{"compound": "4H-SiC", "system": "Be replacing C, on the quasi-cubic site of C, net spin 2 μB at charge 0 and 1 μB at charge -1", "method": "HSE06 + one-dimensional multiphonon theory", "remark": "the same atoms are lower as another defect; the spin is unsure; the carrier changes its orbital on the way; from an extrapolated curve; other routes probably dominate; such values missed their lab check badly, and real capture can be far faster", "direct multiphonon-emission cross section for conduction-band electron capture at room temperature, q = 0 [cm²]": 2.7e-20, "direct multiphonon-emission cross section for conduction-band electron capture at 150 K, q = 0 [cm²]": 1.7e-20, "direct multiphonon-emission cross section for conduction-band electron capture at 450 K, q = 0 [cm²]": 6.5e-20, "C_n (300 K, direct multiphonon capture, defect charge q = 0 before capture) [cm³/s]": 5.3e-13, "apparent activation energy for thermally activated electron capture, from σ_n(T) near 300 K, capture at charge 0 [eV]": 0.04, "hole capture cross-section σ_p at room temperature via direct multiphonon emission, defect charge q = -1 before capture [cm²]": 2.2e-19}
{"compound": "β-Si3N4", "space_group": "P63/m", "system": "N on Si's site, net spin 1 μB at charge 0 and 0 μB at charge -1, in a metastable form at charge 0", "method": "r2SCAN + one-dimensional multiphonon theory with HSE06 coupling", "remark": "from an extrapolated curve; other routes probably dominate; such values missed their lab check badly, and real capture can be far faster", "hole capture cross-section σ_p at room temperature via direct multiphonon emission, defect charge q = -1 before capture [cm²]": 3.5e-14}
{"compound": "alpha-Al2O3", "space_group": "R-3c", "system": "interstitial Au atom, net spin 0 μB at charge +1 and 1 μB at charge 0, in a metastable form at charge +1", "method": "DD-r2SCAN + one-dimensional multiphonon theory with HSE06 coupling", "remark": "one charge is never the lowest (negative U); from an extrapolated curve; other routes probably dominate; such values missed their lab check badly, and real capture can be far faster", "direct multiphonon-emission cross section for conduction-band electron capture at room temperature, q = +1 [cm²]": 9.7e-18}
{"compound": "m-HfO2", "system": "P replacing Hf, net spin 0 μB at charge +1 and 1 μB at charge 0, in a metastable form at charge +1", "method": "DD-r2SCAN + one-dimensional multiphonon theory with HSE06 coupling", "remark": "one charge is never the lowest (negative U); the carrier changes its orbital on the way; one vibration describes it poorly; from an extrapolated curve; other routes probably dominate; such values missed their lab check badly, and real capture can be far faster", "direct multiphonon-emission cross section for conduction-band electron capture at room temperature, q = +1 [cm²]": 3.9e-15}
{"compound": "wurtzite GaN", "system": "Mn replacing Ga paired with a Ga-site vacancy, net spin 4 μB at charge +1 and 5 μB at charge 0", "method": "DD-r2SCAN + one-dimensional multiphonon theory with HSE06 coupling", "remark": "the spin is unsure; from an extrapolated curve; other routes probably dominate; such values missed their lab check badly, and real capture can be far faster", "direct multiphonon-emission cross section for conduction-band electron capture at room temperature, q = +1 [cm²]": 1.3e-24}
{"compound": "c-Si", "system": "substitutional Cr, net spin 2 μB at charge 0 and 3 μB at charge -1", "method": "r2SCAN + one-dimensional multiphonon theory with HSE06 coupling", "remark": "may be a broken-symmetry spin state; one charge would lose its carrier to a band; the carrier changes its orbital on the way; such values missed their lab check badly, and real capture can be far faster", "direct multiphonon-emission cross section for conduction-band electron capture at room temperature, q = 0 [cm²]": 1.2e-16}
{"compound": "InGaZnO4", "space_group": "P2/m", "system": "Al on Ga's site next to a vacancy of O, with its cations ordered, on the O site with 2 Ga + 2 Zn neighbours at a mean 1.99 Å, net spin 1 μB at charge +1 and 0 μB at charge 0, in a metastable form at charge +1", "method": "HISS + one-dimensional multiphonon theory with HSE06 coupling", "remark": "one charge is never the lowest (negative U); the pair isn't bound at some charges; near or past the s-wave limit, so it only shows fast capture; such values missed their lab check badly, and real capture can be far faster", "direct multiphonon-emission cross section for conduction-band electron capture at room temperature, q = +1 [cm²]": 3.8e-12}
{"compound": "α-quartz SiO2", "space_group": "P3221", "system": "Cu on Si's site, net spin 4 μB at charge +1 and 3 μB at charge 0", "method": "HSE06 + one-dimensional multiphonon theory", "remark": "the same atoms are lower as another defect; the carrier changes its orbital on the way; a real capture probably passes through an excited state; from an extrapolated curve; near or past the s-wave limit, so it only shows fast capture; depends on where the coupling is taken; such values missed their lab check badly, and real capture can be far faster", "hole capture cross-section σ_p at room temperature via direct multiphonon emission, defect charge q = 0 before capture [cm²]": 2.8e-15, "hole capture cross-section σ_p at 150 K via direct multiphonon emission, defect charge q = 0 before capture [cm²]": 3.2e-15, "hole capture cross-section σ_p at 450 K via direct multiphonon emission, defect charge q = 0 before capture [cm²]": 2.6e-15, "direct multiphonon rate coefficient for hole capture at room temperature into the defect with initial charge q = 0 [cm³/s]": 1.6e-08, "apparent activation energy E_σ for hole capture at charge 0, from the cross-section near 300 K [eV]": 0.00}
{"compound": "B4 ZnO", "system": "N replacing O, net spin 2 μB at charge +1 and 1 μB at charge 0", "method": "HISS + one-dimensional multiphonon theory with HSE06 coupling", "remark": "one charge is never the lowest (negative U); near or past the s-wave limit, so it only shows fast capture; such values missed their lab check badly, and real capture can be far faster", "hole capture cross-section σ_p at room temperature via direct multiphonon emission, defect charge q = 0 before capture [cm²]": 5.8e-14}
{"compound": "β-Ga2O3", "space_group": "C2/m", "system": "vacancy of Ga, on the Ga site with 4 O neighbours at a mean 1.84 Å, net spin 1 μB at charge -2 and 0 μB at charge -3, in a metastable form at charge -3", "method": "r2SCAN + one-dimensional multiphonon theory with HSE06 coupling", "remark": "one charge is never the lowest (negative U); such values missed their lab check badly, and real capture can be far faster", "direct multiphonon-emission cross section for conduction-band electron capture at room temperature, q = -2 [cm²]": 3.3e-19}
{"compound": "diamond-cubic Ge", "space_group": "Fd-3m", "system": "C on Ge's site next to interstitial H, net spin 1 μB at charge 0 and 0 μB at charge -1, in a metastable form at charge -1", "method": "HSE06 + one-dimensional multiphonon theory", "remark": "such values missed their lab check badly, and real capture can be far faster", "direct multiphonon-emission cross section for conduction-band electron capture at room temperature, q = 0 [cm²]": 4.9e-14, "direct multiphonon-emission cross section for conduction-band electron capture at 150 K, q = 0 [cm²]": 9.6e-14, "direct multiphonon-emission cross section for conduction-band electron capture at 450 K, q = 0 [cm²]": 3.3e-14, "C_n (300 K, direct multiphonon capture, defect charge q = 0 before capture) [cm³/s]": 1.2e-06, "apparent activation energy for thermally activated electron capture, from σ_n(T) near 300 K, capture at charge 0 [eV]": -0.03}
{"compound": "monoclinic ZrO2", "space_group": "P2_1/c", "system": "Mo replacing Zr, net spin 1 μB at charge +1 and 2 μB at charge 0", "method": "HSE06 + one-dimensional multiphonon theory", "remark": "other routes probably dominate; such values missed their lab check badly, and real capture can be far faster", "direct multiphonon-emission cross section for conduction-band electron capture at room temperature, q = +1 [cm²]": 9.9e-20, "direct multiphonon-emission cross section for conduction-band electron capture at 150 K, q = +1 [cm²]": 4.7e-20, "direct multiphonon-emission cross section for conduction-band electron capture at 450 K, q = +1 [cm²]": 3.6e-19, "C_n (300 K, direct multiphonon capture, defect charge q = +1 before capture) [cm³/s]": 6.6e-13, "apparent activation energy for thermally activated electron capture, from σ_n(T) near 300 K, capture at charge +1 [eV]": 0.06}